Computed values

BaPt2P3 (space group P2_1/c, #14), S substituting for P, Wyckoff position 4e at (0.07, 0.12, 0.57); r2SCAN with HSE06 band edges; charge-state transition level (+1/0) referenced to the VBM: 0.46 eV; charge-state transition level (+1/0) under the CBM: 0.01 eV
monoclinic zirconia, Ge-Ti pair (Ge(Zr)–Ti(Zr)); DFT-r2SCAN; charge-state transition level (+1/0) referenced to the VBM: 0.17 eV; charge-state transition level (0/-2) referenced to the VBM: 3.02 eV; charge-state transition level (-2/-3) referenced to the VBM: 3.68 eV